{"formula": "gaseous Hf(CH2SiH2CH2SiH2CH3)(CH3)Cp2", "xc": "ωB97X-D3(BJ)", "molecular dipole moment [D]": 1.58}
{"formula": "gaseous [ZnH(OEt)]2", "xc": "PBE0-D3(BJ)", "dipole moment μ [D]": 0.01, "energy of the highest occupied molecular orbital [eV]": -7.68, "theoretical ε_LUMO − ε_HOMO [eV]": 7.39, "zero point energy [kJ mol⁻¹]": 404.1, "standard molar entropy at 298 K [J/(mol K)]": 476, "harmonic frequency of the mode with the highest IR intensity [cm-1]": 1139}
{"formula": "gaseous [Ge(NEtMe)2]2", "xc": "PBE0-D3(BJ)", "dipole moment μ [D]": 0.75, "energy of the highest occupied molecular orbital [eV]": -5.49, "theoretical ε_LUMO − ε_HOMO [eV]": 5.22, "zero point energy [kJ mol⁻¹]": 1167.8, "standard molar entropy at 298 K [J/(mol K)]": 714, "harmonic frequency of the mode with the highest IR intensity [cm-1]": 2968}
{"formula": "gaseous MoCl3I", "xc": "ωB97X-D3(BJ)", "molecular dipole moment [D]": 0.36}
{"formula": "gaseous RuH(OSi(OH)(OSiH3)2)(C2H5)Cp(CO)", "xc": "ωB97X-D3(BJ)", "remark": "a species has a lower, rearranged form", "molecular dipole moment [D]": 5.40}
{"formula": "gaseous CH3C(CH3)2CH3", "xc": "PBE0-D3(BJ)", "permanent dipole moment [D]": 0.00, "HOMO level [eV]": -8.99, "theoretical HOMO–LUMO separation [eV]": 8.80, "zero-point vibration energy [kJ mol⁻¹]": 418.2, "standard molar entropy at 298 K [J/(mol K)]": 305}
{"formula": "Mg + As system (two neutral atoms in free space)", "case": "lowest electronic state found, positive if the As end is positive", "xc": "scalar-relativistic r2SCAN", "electric dipole moment at an internuclear distance of 1.1 Å [D]": -1.82, "electric dipole moment at an internuclear distance of 1.2 Å [D]": -2.14, "electric dipole moment at an internuclear distance of 1.3 Å [D]": -2.57, "electric dipole moment at an internuclear distance of 1.4 Å [D]": -3.12, "electric dipole moment at an internuclear distance of 1.5 Å [D]": -3.73, "electric dipole moment at an internuclear distance of 1.6 Å [D]": -3.20}
{"formula": "gaseous Zr(C17H16)(Me)2 (C17H16 has SMILES CC(C)(c1ccc[cH-]1)c1cc[c-]2ccccc12)", "case": "from the crystal with space group P-1, 2 formula units per primitive cell", "xc": "rev-vdW-DF2", "molecular dipole moment [D]": 1.69, "mean Zr–C bond distance [angstrom]": 2.490}